Calculated properties

When AlHPbSi (space group P3m1, No. 156) is calculated with optB88-vdW (remark: without LO-TO splitting), the highest zone-center phonon frequency is 1349 cm⁻¹.